compound; symmetry; functional; density of states within about 0.2 eV of the Fermi energy [states/eV per atom]
Ag2CaMg2; I4/mmm; MS0; 0.453